Calculated properties

* low-density amorphous structure of InGaZnO₄ at 5.24 grams per cubic centimetre, In atom (with a share of the trapped electrons; neighbours O at 2.11, 2.20 and 2.37 Å; nearest metal Zn at 2.81 Å; 2.67 Å from the defect) at an O vacancy holding one H (charge -1; as H on metal; the missing O was bonded to 1 In, 1 Ga and 1 Zn; nearest metals Zn at 1.6 Å, Ga at 2.1 Å, In at 2.7 Å, In at 3.6 Å and In at 3.7 Å): HSE06 on r²SCAN geometries (remark: such values missed their lab check, which had only other elements; a learned potential made the glass; metals trap two of the electrons, and in HSE06 such forms are almost never as stable as charge +1; includes a lasting rearrangement of the glass) ¹¹⁵In C_Q -358 MHz, η (EFG) 0.65
* amorphous In-Ga-Zn oxide (In:Ga:Zn = 2:2:1), In atom (bonded to 6 O; to 5 O without the defect; 2.90 Å from the defect) at interstitial H (charge -1; as a hydroxyl; nearest metals Zn at 2.4 Å, Zn at 2.5 Å, In at 2.8 Å, In at 2.9 Å and In at 2.9 Å): r2SCAN (remark: such values missed their lab check, which had only other elements; a learned potential made the glass; metals trap two of the electrons, and in HSE06 such forms are almost never as stable as charge +1; includes a lasting rearrangement of the glass) ¹¹⁵In C_Q -189 MHz, η (EFG) 0.60
* amorphous In₂O₃, In atom (bonded to 5 O at 2.05 to 2.21 Å), pristine, quenched model 1: LAK on r²SCAN geometries (remark: such values missed their lab check, which had only other elements; a learned potential made the glass; the sign means little, as η is near 1) ¹¹⁵In C_Q 156 MHz
* amorphous In-Zn-O with In:Zn = 1:1, In atom (bonded to 6 O; 2.64 Å from the defect) at an O vacancy (charge 0; the missing O was bonded to 4 In; nearest metals In at 1.7 Å, In at 2.2 Å, In at 2.3 Å, In at 2.6 Å and Zn at 3.1 Å): r2SCAN (remark: such values missed their lab check, which had only other elements; a learned potential made the glass; includes a lasting rearrangement of the glass) ¹¹⁵In C_Q -255 MHz, η (EFG) 0.81
* amorphous multicomponent oxide with In, Ga and Zn cations in a mole ratio of 4:2:3, In atom (with a share of the trapped electrons; neighbours O at 2.11, 2.13, 2.21 and 2.25 Å; nearest metal Zn at 2.74 Å; 2.8 Å from the defect) at interstitial H (charge -1; as a hydroxyl; nearest metals Zn at 2.3 Å, Ga at 2.5 Å, Zn at 2.6 Å, In at 2.8 Å and Zn at 2.9 Å): HSE06 on r²SCAN geometries (remark: such values missed their lab check, which had only other elements; a learned potential made the glass; it may ionize in a larger cell; metals trap two of the electrons, and in HSE06 such forms are almost never as stable as charge +1; includes a lasting rearrangement of the glass) ¹¹⁵In C_Q -322 MHz, η (EFG) 0.47
* amorphous In-Ga-O with In:Ga = 3:1, In atom (bonded to 6 O at 2.08 to 2.37 Å) (the higher in coupling of 2 such), pristine, quenched model 3: r²SCAN with semicore states (remark: such values missed their lab check, which had only other elements; a learned potential made the glass; the sign means little, as η is near 1) ¹¹⁵In C_Q 247 MHz
* amorphous In-Ga-Zn oxide (In:Ga:Zn = 2:1:1), In atom (bonded to 5 O; 3.29 Å from the defect) at interstitial H (charge -1; as a hydroxyl; nearest metals In at 2.6 Å, Zn at 2.6 Å, In at 2.6 Å, In at 2.6 Å and Zn at 2.7 Å): HSE06 on r²SCAN geometries (remark: such values missed their lab check, which had only other elements; a learned potential made the glass; it may ionize in a larger cell; metals trap two of the electrons, and in HSE06 such forms are almost never as stable as charge +1; the sign means little, as η is near 1) ¹¹⁵In C_Q -209 MHz
* amorphous multicomponent oxide with In, Ga and Zn cations in a mole ratio of 4:1:1, In atom (bonded to 6 O; 3.96 Å from the defect) at an O vacancy holding one H (charge +1; as H on metal; the missing O was bonded to 2 In and 2 Ga; nearest metals Ga at 1.8 Å, Ga at 2.0 Å, In at 2.3 Å, In at 2.4 Å and Ga at 3.4 Å): LAK on r²SCAN geometries (remark: such values missed their lab check, which had only other elements; a learned potential made the glass) ¹¹⁵In C_Q 206 MHz
* amorphous multicomponent oxide with In, Ga and Zn cations in a mole ratio of 3:1:2, In atom (bonded to 4 O; 3.97 Å from the defect) at interstitial H (charge -1; as H on metal; nearest metals Zn at 1.8 Å, In at 1.8 Å, Ga at 2.3 Å, Zn at 2.6 Å and In at 3.5 Å): LAK on r²SCAN geometries (remark: such values missed their lab check, which had only other elements; a learned potential made the glass; usually not the lowest form at this charge) ¹¹⁵In C_Q -353 MHz